Simulation summary

* Na2PdSe2 (Cmc21): HSE06 calculated least direct gap 2.10 eV, calculated band gap with spin-orbit coupling 1.54 eV
* SrZn2As2 (Pnma): HSE06 calculated least direct gap 1.08 eV, calculated band gap with spin-orbit coupling 1.00 eV